DFT results

hexagonal ScTa2Zn6 [P6/mmm, no. 191] by HSE06 => D(E) averaged from about 0.2 eV below to about 0.2 eV above E_F 0.422 states/eV per atom
TiRhAl2 [P4/mmm] by r2SCAN => D(E) averaged from about 0.2 eV below to about 0.2 eV above E_F 0.633 states/eV per atom, mean Fermi velocity ⟨v_F⟩ 3.604 10⁵ m/s, G_VRH 84.35 GPa, polycrystalline Young's modulus (Hill) 213.6 GPa, second-order elastic constant C11 267.4 GPa, second-order elastic constant C12 80.17 GPa
monoclinic ordered Ta0.5Nb0.5W [Pm, no. 6], in the TaW2Mo lattice by MS-B86bl => D(E) averaged from about 0.2 eV below to about 0.2 eV above E_F 0.662 states/eV per atom, mean Fermi velocity ⟨v_F⟩ 6.194 10⁵ m/s
cubic Ti4N [Pm-3m, no. 221] by LDA (VWN) => D(E) averaged from about 0.2 eV below to about 0.2 eV above E_F 0.980 states/eV per atom
tetragonal BaGe3Si [I4mm, no. 107] by PBEsol => D(E) averaged from about 0.2 eV below to about 0.2 eV above E_F 0.412 states/eV per atom, second-order elastic constant C11 78.16 GPa, second-order elastic constant C12 50.48 GPa, second-order elastic constant C13 42.53 GPa, second-order elastic constant C33 60.78 GPa, second-order elastic constant C44 -5.41 GPa
cubic Ti3Ir [Fm-3m, no. 225] by HSE12s (remark: doubtful: the cells may be in different spin or electronic states, so their differences needn't come from the stated change) => D(E) averaged from about 0.2 eV below to about 0.2 eV above E_F 1.279 states/eV per atom, mean Fermi velocity ⟨v_F⟩ 3.323 10⁵ m/s
ZnLaPt2Al2 [P-3m1], on the lattice of MgLaPt2Al2 by r2SCAN => D(E) averaged from about 0.2 eV below to about 0.2 eV above E_F 0.419 states/eV per atom
tetragonal HfPt2Ni [P4/mmm, no. 123] by GAM => D(E) averaged from about 0.2 eV below to about 0.2 eV above E_F 0.183 states/eV per atom, mean Fermi velocity ⟨v_F⟩ 3.475 10⁵ m/s
CePdAs [P63/mmc] by PBEsol => D(E) averaged from about 0.2 eV below to about 0.2 eV above E_F 2.901 states/eV per atom, spin polarization near the Fermi level 86.11 %, maximum site-projected spin moment 0.816 μ_B
ZrAl3-type Pd3In, -1% [001] uniaxial strain by HSE06 => D(E) averaged from about 0.2 eV below to about 0.2 eV above E_F 0.127 states/eV per atom, E_strain 0.371 meV/atom, axial stress under uniaxial loading (tensile positive) -0.738 GPa
1T-zirconium(IV) telluride, +3% [1-100] uniaxial strain by LDA (VWN) => D(E) averaged from about 0.2 eV below to about 0.2 eV above E_F 0.312 states/eV per atom, mean Fermi velocity ⟨v_F⟩ 4.032 10⁵ m/s
RuIrNi2Al4 [Pmm2] by PBEsol => D(E) averaged from about 0.2 eV below to about 0.2 eV above E_F 0.438 states/eV per atom